DFT results

Crystal	System	Functional	Remark	Result
Bi adatom on Ru(10-10)	-	RPBE	the same calculation in r2SCAN+rVV10 missed its lab check on metal adatoms; the program warned about an electronic state; the slab's magnetism may be an artefact	adatom binding energy relative to the free atom (negative = bound) -4.074 eV
HF-treated α-cristobalite SiO2(101), 4.9 single silanols and 2.5 added HF per nm²	one impact of a neutral 25 eV Ar atom, vertical incidence, aimed 0.1 Å from the highest Si, line passing 0.65 Å from an F at z = +0.4 Å and 0.10 Å from an Si at z = −1.1 Å (z up from the top), slab 0 K, depth below the host's top atom, negative above	r2SCAN molecular dynamics	the total energy wasn't well conserved; one trajectory, not a mean	projectile's kinetic energy 64.2 fs into the simulation 1.73 eV; projectile's kinetic energy 104.7 fs into the simulation 1.96 eV; projectile's kinetic energy 148.2 fs into the simulation 1.66 eV; projectile's kinetic energy 193.2 fs into the simulation 1.61 eV; projectile's kinetic energy 238.2 fs into the simulation 1.63 eV